DFT results

According to DFT (PBEsol), LaGaO₃ perovskite (stress-free, space group Pnma, pseudocubic axes a ≤ b ≤ c, single domain at 0 K and fixed strain) (remark: not checked against measurements) has a permittivity between fields of ±1 MV/cm (along c) of 27.6, a polarization induced by 1 MV/cm (along c) of 2.36 μC/cm² and an energy density stored at 1 MV/cm (along c) of 1.17 J/cm³.
According to DFT-LDA, CaHfO₃ perovskite ((110) film at +2% biaxial strain, space group Pnma, pseudocubic axes a ≤ b, single domain at 0 K and fixed strain) (remark: not checked against measurements) has a permittivity between fields of ±1 MV/cm (normal to the film) of 25.0, a polarization induced by 1 MV/cm (normal to the film) of 2.12 μC/cm² and an energy density stored at 1 MV/cm (normal to the film) of 1.06 J/cm³.
According to DFT-LDA, a (110) superlattice of rutile TiO2 and GeO2 (1 and 1 cation planes in turn, stress-free, space group Pmmm, the ideal rutile cell's axes a ≤ b, single domain at 0 K and fixed strain) (remark: the same calculation in r2SCAN+rVV10 missed its lab check; functionals disagree on whether it's polar; undoped rutile TiO2 comes out much too soft) has a permittivity between fields of ±1 MV/cm (normal to the layers) of 27.5, a polarization induced by 1 MV/cm (normal to the layers) of 2.35 μC/cm² and an energy density stored at 1 MV/cm (normal to the layers) of 1.18 J/cm³.
At the DFT-LDA level, (Y, Al) co-substituted perovskite CaTiO₃ (2 Y on Ca sites and 2 Al on Ti sites per 8 formula units) (one quasi-random cell, stress-free, space group P1, pseudocubic axes a ≤ b ≤ c, single domain at 0 K and fixed strain) (remark: the same calculation in r2SCAN+rVV10 missed its lab check; the perovskite cell's tilts and polarity may come from its cation order; the cell is polar, so this may be a frozen ferroelectric's response; r2SCAN+rVV10 overestimates undoped CaTiO3's permittivity) shows a permittivity between fields of ±1 MV/cm (along a) of 56.8, a polarization induced by 1 MV/cm (along a, in the stiffer sense) of 4.94 μC/cm², an energy density stored at 1 MV/cm (along a, in the stiffer sense) of 2.43 J/cm³, a polarization induced by 1 MV/cm (along a, in the softer sense) of 4.95 μC/cm² and an energy density stored at 1 MV/cm (along a, in the softer sense) of 2.42 J/cm³.
According to DFT (PBEsol), rutile TiO₂ with 1 Ti replaced by Ge in a supercell of 8 formula units ((110) film at +2% biaxial strain, space group Cm, the ideal rutile cell's axes a ≤ b, single domain at 0 K and fixed strain) (remark: the same calculation in r2SCAN+rVV10 missed its lab check; functionals disagree on whether it's polar; for one orientation of the dopants; the soft mode is very sensitive to the pseudopotentials; the cell is polar, so this may be a frozen ferroelectric's response; undoped rutile TiO2 comes out much too soft) has a permittivity between fields of ±1 MV/cm (normal to the film) of 148, a polarization induced by 1 MV/cm (normal to the film) of 12.99 μC/cm² and an energy density stored at 1 MV/cm (normal to the film) of 5.17 J/cm³.
At the r2SCAN+rVV10 with PBEsol's Born charges and ε∞ level, perovskite-phase SrTiO₃ with Ba occupying 3 of the Sr sites in 4 formula units (lowest arrangement found, (001) film at 0% biaxial strain, space group Pm, pseudocubic axes a ≤ b, single domain at 0 K and fixed strain) (remark: this method missed its lab check; for one orientation of the dopants; seems to include a switch that may be irreversible; the cell is polar, so this may be a frozen ferroelectric's response; omits the quantum motion that keeps real SrTiO3 non-polar) shows a permittivity between fields of ±1 MV/cm (normal to the film) of 277, a polarization induced by 1 MV/cm (normal to the film, in the stiffer sense) of 4.93 μC/cm² and an energy density stored at 1 MV/cm (normal to the film, in the stiffer sense) of 2.31 J/cm³.
According to DFT-LDA, perovskite-phase SrTiO₃ with Zr occupying 1 of the Ti sites in 4 formula units ((001) film clamped to the lattice of SrRuO3, space group P1, pseudocubic axes a ≤ b, single domain at 0 K and fixed strain) (remark: the same calculation in r2SCAN+rVV10 missed its lab check; functionals give different space groups; for one orientation of the dopants; the cell is polar, so this may be a frozen ferroelectric's response; omits the quantum motion that keeps real SrTiO3 non-polar) has a permittivity between fields of ±1 MV/cm (normal to the film) of 47.1, a polarization induced by 1 MV/cm (normal to the film, in the stiffer sense) of 3.70 μC/cm² and an energy density stored at 1 MV/cm (normal to the film, in the stiffer sense) of 1.81 J/cm³.
At the DFT-LDA level, rutile TiO2 with 2 Y for Ti and 1 O vacancy in 8 formula units (lowest arrangement found, (110) film at -2% biaxial strain, space group P1, the ideal rutile cell's axes a ≤ b, single domain at 0 K and fixed strain) (remark: the same calculation in r2SCAN+rVV10 missed its lab check; for one orientation of the dopants; the cell is polar, so this may be a frozen ferroelectric's response; undoped rutile TiO2 comes out much too soft) shows a permittivity between fields of ±1 MV/cm (normal to the film) of 15.5, a polarization induced by 1 MV/cm (normal to the film, in the stiffer sense) of 1.28 μC/cm² and an energy density stored at 1 MV/cm (normal to the film, in the stiffer sense) of 0.64 J/cm³.
According to DFT-LDA, Ruddlesden-Popper Sr2TiO4 with 2 Al for Ti and 1 O vacancy in 4 formula units (lowest arrangement found, stress-free, space group Cmmm, the ideal Ruddlesden-Popper cell's axes a ≤ b, single domain at 0 K and fixed strain) (remark: the same calculation in r2SCAN+rVV10 missed its lab check) has a permittivity between fields of ±1 MV/cm (along a) of 38.2, a polarization induced by 1 MV/cm (along a) of 3.30 μC/cm² and an energy density stored at 1 MV/cm (along a) of 1.64 J/cm³.
According to r2SCAN+rVV10 with PBEsol's Born charges and ε∞, anatase TiO₂:Er,F (1 Er replacing Ti, 1 F replacing O, 8-formula-unit cell) (lowest arrangement found, stress-free, space group Cmm2, the ideal anatase cell's axes a ≤ b, single domain at 0 K and fixed strain) (remark: this method missed its lab check; functionals disagree on whether it's polar; the cell is polar, so this may be a frozen ferroelectric's response) has a permittivity between fields of ±1 MV/cm (along b) of 114, a polarization induced by 1 MV/cm (along b) of 9.97 μC/cm² and an energy density stored at 1 MV/cm (along b) of 4.04 J/cm³.
At the r2SCAN+rVV10 with PBEsol's Born charges and ε∞ level, Ca-substituted rutile TiO₂ (8-f.u. supercell, 1 Ca_Ti, 1 oxygen vacancy) (lowest arrangement found, stress-free, space group Cm, the ideal rutile cell's axes a ≤ b, single domain at 0 K and fixed strain) (remark: this method missed its lab check; undoped rutile TiO2 comes out much too soft) shows a permittivity between fields of ±1 MV/cm (along c) of 33.0, a polarization induced by 1 MV/cm (along c, in the stiffer sense) of 2.82 μC/cm², an energy density stored at 1 MV/cm (along c, in the stiffer sense) of 1.40 J/cm³, a polarization induced by 1 MV/cm (along c, in the softer sense) of 2.84 μC/cm² and an energy density stored at 1 MV/cm (along c, in the softer sense) of 1.41 J/cm³.
According to r2SCAN+rVV10 with PBEsol's Born charges and ε∞, rutile-type TiO₂ with 1 Ta on the Ti sublattice and 1 N on the O sublattice per 8-formula-unit cell (lowest arrangement found, stress-free, space group Cm, the ideal rutile cell's axes a ≤ b, single domain at 0 K and fixed strain) (remark: this method missed its lab check; the cell is polar, so this may be a frozen ferroelectric's response; undoped rutile TiO2 comes out much too soft) has a permittivity between fields of ±1 MV/cm (along c) of 161, a polarization induced by 1 MV/cm (along c, in the stiffer sense) of 12.56 μC/cm², an energy density stored at 1 MV/cm (along c, in the stiffer sense) of 5.87 J/cm³, a polarization induced by 1 MV/cm (along c, in the softer sense) of 15.70 μC/cm² and an energy density stored at 1 MV/cm (along c, in the softer sense) of 7.63 J/cm³.
At the DFT (PBEsol) level, anatase TiO2 with 2 Ca for Ti and 2 O vacancies in 8 formula units (lowest arrangement found, stress-free, space group P-1, the ideal anatase cell's axes a ≤ b, single domain at 0 K and fixed strain) (remark: the same calculation in r2SCAN+rVV10 missed its lab check; the anatase cell is probably only metastable; the anatase cell is partly reconstructed) shows a permittivity between fields of ±1 MV/cm (along c) of 16.5, a polarization induced by 1 MV/cm (along c) of 1.37 μC/cm² and an energy density stored at 1 MV/cm (along c) of 0.69 J/cm³.
At the DFT-LDA level, the anatase phase of TiO₂ ((001) film clamped to the lattice of LaNiO3, space group I41/amd, the ideal anatase cell's axes a ≤ b, single domain at 0 K and fixed strain) (remark: the same calculation in r2SCAN+rVV10 missed its lab check) shows a permittivity between fields of ±1 MV/cm (normal to the film) of 27.4, a polarization induced by 1 MV/cm (normal to the film) of 2.34 μC/cm² and an energy density stored at 1 MV/cm (normal to the film) of 1.17 J/cm³.
According to DFT (PBEsol), Sn-substituted anatase TiO₂ (4 Sn on Ti sites per 8 formula units) (one quasi-random cell, stress-free, space group P2221, the ideal anatase cell's axes a ≤ b, single domain at 0 K and fixed strain) (remark: the same calculation in r2SCAN+rVV10 missed its lab check) has a permittivity between fields of ±1 MV/cm (along b) of 58.3, a polarization induced by 1 MV/cm (along b) of 5.07 μC/cm² and an energy density stored at 1 MV/cm (along b) of 2.04 J/cm³.
At the DFT (PBEsol) level, Sn-substituted anatase TiO₂ (1 Sn on Ti sites per 8 formula units) ((001) film at 0% biaxial strain, space group P-42m, the ideal anatase cell's axes a ≤ b, single domain at 0 K and fixed strain) (remark: the same calculation in r2SCAN+rVV10 missed its lab check) shows a permittivity between fields of ±1 MV/cm (normal to the film) of 24.8, a polarization induced by 1 MV/cm (normal to the film) of 2.10 μC/cm² and an energy density stored at 1 MV/cm (normal to the film) of 1.05 J/cm³.
According to DFT-LDA, perovskite SrTiO3 ((110) film clamped to the lattice of SrNbO3, space group Cc, pseudocubic axes a ≤ b, single domain at 0 K and fixed strain) (remark: the same calculation in r2SCAN+rVV10 missed its lab check; seems to include a switch that may be irreversible; the cell is polar, so this may be a frozen ferroelectric's response; its symmetry isn't settled; omits the quantum motion that keeps real SrTiO3 non-polar) has a permittivity between fields of ±1 MV/cm (normal to the film) of 220, a polarization induced by 1 MV/cm (normal to the film) of 19.43 μC/cm² and an energy density stored at 1 MV/cm (normal to the film) of 3.76 J/cm³.
At the DFT-LDA level, rutile TiO2 with 4 La for Ti and 2 O vacancies in 8 formula units (lowest arrangement found, stress-free, space group Cc, the ideal rutile cell's axes a ≤ b, single domain at 0 K and fixed strain) (remark: the same calculation in r2SCAN+rVV10 missed its lab check; the rutile cell is probably only metastable; the rutile cell is partly reconstructed; undoped rutile TiO2 comes out much too soft) shows a permittivity between fields of ±1 MV/cm (along c) of 23.6, a polarization induced by 1 MV/cm (along c, in the stiffer sense) of 2.00 μC/cm², an energy density stored at 1 MV/cm (along c, in the stiffer sense) of 1.00 J/cm³, a polarization induced by 1 MV/cm (along c, in the softer sense) of 2.01 μC/cm² and an energy density stored at 1 MV/cm (along c, in the softer sense) of 1.01 J/cm³.
At the DFT-LDA level, Ruddlesden-Popper Sr₃Ti₂O₇ with 2 La_Sr + 2 Na_Sr in a supercell of 2 formula units (lowest arrangement found, stress-free, space group Cc, the ideal Ruddlesden-Popper cell's axes a ≤ b, single domain at 0 K and fixed strain) (remark: the same calculation in r2SCAN+rVV10 missed its lab check; the cell is polar, so this may be a frozen ferroelectric's response) shows a permittivity between fields of ±1 MV/cm (along b) of 69.8, a polarization induced by 1 MV/cm (along b, in the stiffer sense) of 5.84 μC/cm², an energy density stored at 1 MV/cm (along b, in the stiffer sense) of 2.82 J/cm³, a polarization induced by 1 MV/cm (along b, in the softer sense) of 6.34 μC/cm² and an energy density stored at 1 MV/cm (along b, in the softer sense) of 3.13 J/cm³.
According to DFT (PBEsol), perovskite-phase SrTiO₃ with Ca occupying 3 of the Sr sites in 8 formula units (one quasi-random cell, stress-free, space group Pm, pseudocubic axes a ≤ b ≤ c, single domain at 0 K and fixed strain) (remark: the same calculation in r2SCAN+rVV10 missed its lab check; the perovskite cell's tilts and polarity may come from its cation order; the cell is polar, so this may be a frozen ferroelectric's response; omits the quantum motion that keeps real SrTiO3 non-polar) has a permittivity between fields of ±1 MV/cm (along a) of 217, a polarization induced by 1 MV/cm (along a) of 19.11 μC/cm² and an energy density stored at 1 MV/cm (along a) of 6.40 J/cm³.
According to r2SCAN+rVV10 with PBEsol's Born charges and ε∞, Sn-substituted anatase TiO₂ (6 Sn on Ti sites per 8 formula units) (one quasi-random cell, stress-free, space group C2/m, the ideal anatase cell's axes a ≤ b, single domain at 0 K and fixed strain) (remark: this method missed its lab check) has a permittivity between fields of ±1 MV/cm (along b) of 14.6, a polarization induced by 1 MV/cm (along b) of 1.20 μC/cm² and an energy density stored at 1 MV/cm (along b) of 0.61 J/cm³.
At the r2SCAN+rVV10 with PBEsol's Born charges and ε∞ level, rutile TiO2 with 2 Al for Ti and 1 O vacancy in 8 formula units (lowest arrangement found, (101) film at +2% biaxial strain, space group P1, the ideal rutile cell's axes, single domain at 0 K and fixed strain) (remark: this method missed its lab check; the cell is polar, so this may be a frozen ferroelectric's response; undoped rutile TiO2 comes out much too soft) shows a permittivity between fields of ±1 MV/cm (normal to the film) of 62.2, a polarization induced by 1 MV/cm (normal to the film, in the stiffer sense) of 5.29 μC/cm² and an energy density stored at 1 MV/cm (normal to the film, in the stiffer sense) of 2.60 J/cm³.
According to DFT-LDA, a (001) superlattice of rutile TiO2 and HfO2 (1 and 1 cation planes in turn, stress-free, space group Cmm2, the ideal rutile cell's axes a ≤ b, single domain at 0 K and fixed strain) (remark: the same calculation in r2SCAN+rVV10 missed its lab check; the cell is polar, so this may be a frozen ferroelectric's response; undoped rutile TiO2 comes out much too soft) has a permittivity between fields of ±1 MV/cm (normal to the layers) of 33.2, a polarization induced by 1 MV/cm (normal to the layers, in the stiffer sense) of 2.76 μC/cm², an energy density stored at 1 MV/cm (normal to the layers, in the stiffer sense) of 1.35 J/cm³, a polarization induced by 1 MV/cm (normal to the layers, in the softer sense) of 2.94 μC/cm² and an energy density stored at 1 MV/cm (normal to the layers, in the softer sense) of 1.48 J/cm³.
At the DFT (PBEsol) level, a coherent rutile TiO₂/SnO₂ multilayer with periodic (101) stacking (2 and 1 cation planes in turn, stress-free, space group P21/c, the ideal rutile cell's axes, single domain at 0 K and fixed strain) (remark: the same calculation in r2SCAN+rVV10 missed its lab check; the rutile cell can't hold a distortion that may lower it; undoped rutile TiO2 comes out much too soft) shows a permittivity between fields of ±1 MV/cm (normal to the layers) of 31.8, a polarization induced by 1 MV/cm (normal to the layers) of 2.73 μC/cm² and an energy density stored at 1 MV/cm (normal to the layers) of 1.36 J/cm³.